Simulation summary

Formula  Space group  Case  Method  Remark  Result
bimolecular gas-phase exchange TiCl4 + SiH(CH3)3 → TiHCl3 + SiCl(CH3)3  -  -  PBE0-D3(BJ)//ωB97X-D3(BJ)  not checked against measurements  activation enthalpy at 298 K (from separated reactants, singlet path) 88.6 kJ/mol
w-AlN(0001) capacitor (V(110) electrodes, shorted, V = 0)  -  single-domain slab with 8 cation planes, bcc vanadium strained to fit it, atomically abrupt interfaces  LDA on r2SCAN+rVV10 geometries  the same calculation in HSE06 missed its lab check  electron barrier (interface that the polarization points away from) 1.55 eV; electron barrier (interface that the polarization points toward) 2.49 eV; hole barrier (interface that the polarization points away from) 2.80 eV; hole barrier (interface that the polarization points toward) 1.86 eV
dipolar dissociation (DD) channel e⁻ + ZrOBr2 → Br⁻ + [ZrOBr]⁺ + e⁻ (gas phase)  -  -  CCSD(T)//ωB97X-D3(BJ)  not checked against measurements  thermochemical threshold energy at 0 K 8.29 eV
gaseous Ir(MeCp)(CO)  -  name: carbonyl(methylcyclopentadienyl)iridium  r2SCAN-D4//ωB97X-D3(BJ)  the singlet is spin-contaminated, so the true gap may differ much; a ground state's spin is unsure  electronic energy of the singlet relative to the triplet 0.08 eV
amorphous AlF3 (a-AlF3)  -  reaction Al(HCOO)* + 2 F* → Al vacancy + AlF2(HCOO)(g) at a top Al atom (originally bonded to 5 F), surface unit cell of 1.39 nm²  ωB97M-V//r2SCAN+rVV10  not checked against measurements; one site of one small amorphous model  desorption energy of the etch product 4.29 eV
(N_O + H) near the a-SiO2/a-InGaZnO4 interface (model 2)  -  d_int = 1.8 Å (in a-SiO2, from interface #1)  HSE06  one site in one model; the passivant doesn't stay bonded at the defect  net spin moment (charge state +2) 0.00 μB
MoO(a) → Mo(a) + O(a) step on a hexagonal MoSi2(10-11) slab terminated by Si  -  -  RPBE//rev-vdW-DF2  the saddle has no imaginary mode on a rigid slab; the barrier may be far too high, as the path may not begin at the reactant's lowest pose  activation barrier from the adsorbed reactant 0.84 eV
amorphous ternary oxide containing indium and gallium in a mole ratio of 1 to 1  -  O atom (neighbours Ga at 1.84 Å (which has 4 O), Ga at 1.92 Å (4 O), In at 2.09 Å (5 O); 2.4 Å from the defect) at an O vacancy (charge +2; the missing O was bonded to 2 In and 1 Ga; nearest metals In at 2.2 Å, In at 2.2 Å, Ga at 2.3 Å, Ga at 3.5 Å and Ga at 3.5 Å), spectrum broadened by 1 eV, photon energies calibrated using the experimental ZnO peak  r2SCAN with half a core hole  not checked against measurements; a learned potential made the glass  peak cross-section of the O K-edge absorption (1st of 3 peaks) 1.12 Mb; peak cross-section of the O K-edge absorption (2nd of 3 peaks) 0.94 Mb; peak cross-section of the O K-edge absorption (3rd of 3 peaks) 0.93 Mb
monoclinic ZrO2  P21/c  Cr on Zr's site, net spin 3 μB at charge -1 and 4 μB at charge -2  HISS  such values missed their lab check  vertical photoionization energy (electron release from charge -2) 3.52 eV
reaction Al(EtCp)I2* → AlI2* + (EtCp)* on Al/Co-terminated CoAl(110)  -  -  RPBE//rev-vdW-DF2  this method puts whole depositions too far uphill; a bond is so stretched that an adsorbate may be little more than its pieces  reaction energy (each species adsorbed separately) -0.23 eV
reaction of adsorbed Ir(CO)3 with adsorbed AlH3Cl to form adsorbed IrH(CO)3 and AlH2Cl on Ir(111)  -  -  harmonic transition-state theory on rev-vdW-DF2  this method missed its lab check on barriers; a bond is so stretched that an adsorbate may be little more than its pieces; an earlier saddle may be higher  log10 of the forward rate constant in s⁻¹ (200 °C, per site at unit coverages) 9.7; log10 of the forward rate constant in s⁻¹ (300 °C, per site at unit coverages) 10.3; log10 of the forward rate constant in s⁻¹ (400 °C, per site at unit coverages) 10.7; log10 of the backward rate constant in s⁻¹ (300 °C, per site at unit coverages) 11.9
Si at the Σ3 (112)[1-10] CTB in BCC Mo  -  1.37 solutes per nm² of boundary  r2SCAN  this method missed its lab check  segregation energy from its most stable site in bulk Mo (negative if bound) (most stable site) -0.19 eV
freestanding (101)-oriented HfO2 thin film 8 cation layers thick, cut from the ferroelectric orthorhombic Pca2_1 phase  -  polar direction [001], 1×2 periodicity, OH⁻/H⁺ adsorbed on the positive/negative surface, 3 of each ion per 73 Å² cell  r2SCAN+rVV10  not checked against measurements  spacing between cation layers 1 and 2 (counted from the polarization's positive face) 1.723 Å; spacing between cation layers 2 and 3 (counted from the polarization's positive face) 1.759 Å; spacing between cation layers 3 and 4 (counted from the polarization's positive face) 1.799 Å; spacing between cation layers 4 and 5 (counted from the polarization's positive face) 1.814 Å; spacing between cation layers 5 and 6 (counted from the polarization's positive face) 1.793 Å; spacing between cation layers 6 and 7 (counted from the polarization's positive face) 1.852 Å
lutetium-doped HfO2 in the polar Pca2_1 phase, Lu on 6.25% of cation sites with compensating V_O on 1.56% of O sites  -  unstressed, one Hf30Lu2O63 SQS, uniform polarization inversion, polar → tetragonal → reversed polar  LDA  not checked against measurements; the tetragonal structure is distorted  switching barrier 61.2 meV per formula unit; energy of the reversed state relative to the start, with the dopants left in place 10.3 meV per formula unit; spontaneous polarization (half the charge switched along c) 52.3 μC/cm²
gas-phase dissociation SiH3Ph⁺ → SiH2Ph⁺ + H  -  -  ωB97M-V//ωB97X-D3(BJ)  not checked against measurements  dissociation energy at 0 K 1.57 eV
Si(100)-(2×1) surface made up of H–Si–Si–NH2 dimers with all NH2 groups on one side of the row  -  band of the Mo-N stretch of NH bonded to Mo and Si (mixed with the Si-N stretch of NH bonded to Mo and Si; one mode per cell) at the reacting site after the step N-H* + MoO2Cl2 → N-MoO2Cl* + HCl, 1.2 nm² supercell  PBEsol  not checked against measurements; the product may have lower forms  infrared intensity (per cell, field normal to the surface) 74 km/mol
Si-terminated IrSi(011) slab (axes b < a < c) carrying adsorbed CH2CHCCH  -  -  rev-vdW-DF2  -  shortest bond from adsorbate C to surface Si 1.90 Å; shortest bond from adsorbate C to surface Ir 2.11 Å; C-H bond length within the adsorbate 1.10 Å; longest C-C bond length within the adsorbate 1.51 Å
the gas-phase reaction TeHEt → Te + C2H6  -  -  CCSD(T)//PBE0-D3(BJ)  not checked against measurements; spin-orbit coupling is treated only roughly  reaction enthalpy at 298 K 68.4 kJ/mol
wurtzite Al0.67Sc0.33N with La on 4.17% of the cation sites  -  stress-free, one quasi-random Al30Sc16La2N48 cell  r2SCAN+rVV10  this method missed its lab check  optical permittivity perpendicular to c 5.22; optical permittivity along c 5.39
wurtzite ZnO containing 8.33 at.% calcium relative to total cations  -  (0001) film, -3% epitaxial strain, one Zn44Ca4O48 SQS supercell  r2SCAN+rVV10  -  density 5.605 g/cm³; effective polar phonon frequency (perpendicular to c) 413 cm-1; effective polar phonon frequency (along c) 415 cm-1
single Cr atom on freestanding monolayer 1H-WSe2 with a V_W defect  -  -  rev-vdW-DF2 on r2SCAN+rVV10 geometries  the same calculation in r2SCAN+rVV10 missed its lab check  binding energy (at its deepest site, against the free atom, positive if bound) 9.25 eV; energy relative to an adatom on the pristine sheet (at its deepest site) -8.37 eV
the first transition state in the aqueous oxidation of the Si-H bond of SiH-H on an edge of a ten-atom cage cut from silicon and capped with H, as on a (100) face (a cluster model of silicon) by HO2⁻  -  3 further explicit waters, etchant at 1 mol/L, multistep oxidation; at this point: Si-O forms  ωB97M-V/SMD//B3LYP-D4  -  Si-H Wiberg bond order (bond to the leaving group) 0.95; intrinsic atomic orbital charge on the central Si 0.34 e; intrinsic atomic orbital charge on the leaving H -0.12 e; Si-O Wiberg bond order (forming bond) 0.11
zinc blende SiGe  -  native Si interstitial, an ordered alloy, charge -1, spin 1/2, about C1 symmetry, nucleus: Ge with 2 Ge at 2.39 to 2.59 Å and 2 Si at 2.53 to 2.55 Å, part of the defect and with the most spin  PBEsol on HSE06 geometries  the state is in doubt; probably depends on the cell's size  net spin on the atom (in its Voronoi cell) 0.102 electrons
gas-phase dissociative ionization e⁻ + ZrEtCl2 → ZrEtCl + Cl⁺ + 2 e⁻  -  -  PBE0-D3(BJ)//ωB97X-D3(BJ)  not checked against measurements; a ground state's spin is unsure  thermochemical threshold energy at 0 K 18.28 eV
extra Sn atom in organosilicate glass (SiCOH) whose bridges are one-quarter CH2  -  in the 0 charge state, mean over the most stable site of each cell  HSE06 on r2SCAN geometries  not checked against measurements; the glass is a bond-switching model  solution energy (against a free Sn atom) -0.94 eV
a-Si3N4 with an areal density of 4.3 per nm² for NH2 and 4.3 per nm² for NH  -  reaction [C6H4N3]* + Hf(NMe2)4 → NMe2* + [C6H4N3]Hf(NMe2)3 (Hf(NMe2)4 = tetrakis(dimethylamido)hafnium) at a full inhibitor layer of benzotriazole (bound by benzotriazole + NH2* → C6H4N3* + NH3; 3.4 per nm²), less one molecule per cell,, 10 Pa gas pressure, 1.16 nm² cell  transition-state theory on HSE06-D3(BJ)//r2SCAN+rVV10  not checked against measurements; from a constrained structure, not a true saddle; its edge-sharing tetrahedra may be unusually reactive; one patch of a glass that a learned potential made; the slab has a lower form; the top may be a constrained point on the way into the layer; with estimated vibrations  log10 of the rate constant of the reaction from the adsorbed state in s⁻¹ (250 °C) -10.2
fluorinated rutile GeO2(110), with 5.6 terminal F and 5.6 bridging F per nm²  -  band of the Ge-F stretch of F bonded to Ge (6 modes per cell), 1.1 nm² cell  PBEsol  such values missed their lab check in r2SCAN+rVV10  harmonic wavenumber (intensity-weighted mean) 719 cm-1
gaseous IrO2I2⁻  -  anion of: diiododioxoiridium  ωB97M-V//ωB97X-D3(BJ)  -  ground-state spin multiplicity 1
ZnF2 surface with (110) orientation  -  ligand transfer F* + AlCl(CH3)2 → CH3* + AlFCl(CH3), which hands CH3 to a top Zn atom (originally bonded to 5 F), surface unit cell of 1.65 nm²  r2SCAN+rVV10  -  C-Zn distance at the transition state (a bond that the reaction forms) 1.99 Å; Al-F distance at the transition state (a bond that the reaction forms) 1.86 Å; Al-C distance at the transition state (a bond that the reaction breaks) 2.63 Å; F-Zn distance at the transition state (a bond that the reaction breaks, shorter of two) 2.14 Å; F-Zn distance at the transition state (a bond that the reaction breaks, longer of two) 2.18 Å; lower bound on the transition state's imaginary frequency 49 cm-1
substitutional fluorine defect (F_O) in a junction of orthorhombic Hf0.5Zr0.5O2 between two W(001) slabs  -  N = 7.5×10¹³ cm⁻², 2.1 Å from the electrode's outermost plane at interface 1, site with 2 Hf and 1 W bonds  HSE06  one site in one model  number of Bader electrons that the electrode gains from the defect 0.30; Bader charge of the F atom -0.84 e
aluminum-doped ZrO2 in the polar Pca2_1 phase, Al on 6.25% of cation sites with compensating V_O on 1.56% of O sites  -  ε_xx = ε_yy = 0% referred to the polar phase's (001) plane, this phase's own lowest-energy orientation, one SQS realization, Zr30Al2O63  HSE06 on r2SCAN+rVV10 geometries  not checked against measurements  highest filled level relative to the polar Pca21 film's (aligned at the anions) 0.00 eV; lowest empty level relative to the polar Pca21 film's (aligned at the anions) 0.00 eV
gas-phase dissociative ionization e⁻ + Ta(NtBu)(NH2) → Ta(NH2)⁺ + NtBu + 2 e⁻  -  -  ωB97M-V//ωB97X-D3(BJ)  not checked against measurements; a ground state's spin is unsure  thermochemical threshold energy at 0 K 12.73 eV